Calculated properties

1. HfZrN₂ [P4/mmm, tetragonal], uniaxial [100] strain of +2%: PBEsol lowest optical phonon at the zone centre (negative if imaginary) 174.4 cm⁻¹
2. In6Al2N7Sb [Cm]: PET-OMat-S (machine-learned potential) lowest optical phonon at the zone centre (negative if imaginary) 29.69 cm⁻¹
3. SnCdS2 [P4/mmm], +3% uniaxial strain along [100], other dimensions held: r2SCAN lowest optical phonon at the zone centre (negative if imaginary) -52.69 cm⁻¹
4. ScZnAlC₂ [P4̄m2, tetragonal], at p = 8 GPa: MACE-MPA-0 (machine-learned potential) lowest optical phonon at the zone centre (negative if imaginary) 123.6 cm⁻¹
5. alpha-anhydrous magnesium chloride, (0001)-plane biaxial strain: +2.4%, cell clamped out of plane: MACE-MPA-0+D3(BJ) (machine-learned potential) lowest optical phonon at the zone centre (negative if imaginary) 149.3 cm⁻¹
6. HfSSe [C2/m, monoclinic], +2.25% shear deformation between [010] and [001]: PBE+D3(BJ) lowest optical phonon at the zone centre (negative if imaginary) 54.84 cm⁻¹
7. In₃GaAlSb₅ [R3m, rhombohedral]: MACE-MPA-0+D3(BJ) (machine-learned potential) lowest optical phonon at the zone centre (negative if imaginary) 25.46 cm⁻¹
8. TiTaNi2Si4 [P2/m]: MACE-MPA-0 (machine-learned potential) lowest optical phonon at the zone centre (negative if imaginary) 101.8 cm⁻¹
9. Mn₂FeNi₃ [Cmmm, orthorhombic]: MEAM (force field) (remark: doubtful: it relaxed to a cell whose proportions differ from the given one's by over 8%) lowest optical phonon at the zone centre (negative if imaginary) 143.3 cm⁻¹
10. Sc₂TaAsN₄ [P6̄m2, hexagonal]: PET-MAD-S 1.6 (machine-learned potential) lowest optical phonon at the zone centre (negative if imaginary) -115.4 cm⁻¹
11. In₂PSb [R3m, rhombohedral]: PBE+D3 lowest optical phonon at the zone centre (negative if imaginary) 38.83 cm⁻¹
12. CsPbSnF₅ [Fmmm, orthorhombic]: PET-MAD-S 1.6 (machine-learned potential) lowest optical phonon at the zone centre (negative if imaginary) -151.8 cm⁻¹
13. CuCdZnO₃ [Imm2, orthorhombic]: MACE-MPA-0 (machine-learned potential) (remark: doubtful: it relaxed to a cell whose proportions differ from the given one's by over 8%) lowest optical phonon at the zone centre (negative if imaginary) 77.30 cm⁻¹
14. CsCl-type nickel monoaluminide, uniaxial [111] strain of +2%: PBEsol lowest optical phonon at the zone centre (negative if imaginary) 275.2 cm⁻¹
15. YScInN3 [I4mm], +2% biaxial strain in the (100) plane, other dimensions held: r2SCAN lowest optical phonon at the zone centre (negative if imaginary) 80.03 cm⁻¹
16. hafnium silicon selenide (HfSiSe) [P4/nmm, tetragonal], (001)-plane biaxial strain: +2%, cell clamped out of plane: PET-OMat-S (machine-learned potential) lowest optical phonon at the zone centre (negative if imaginary) 83.39 cm⁻¹